{"formula": "tetragonal Pd2CuSn", "sg": "P4/mmm, No. 123", "case": "at p = 6 GPa", "xc": "rev-vdW-DF2", "volume [Å³/atom]": 14.9}